DFT results

formula; symmetry; functional; unscreened plasma energy of free electrons [eV]; least unscreened plasma energy over polarisations [eV]; lowest plasmon [eV]; sunlight absorbed by an opaque piece [%]; daylight through a 10 nm film [%]; width of hyperbolic range [eV]
Ti2GaSi; P21/m; r2SCAN meta-GGA; 3.35; 2.58; 17.51; 47; 24; 0.00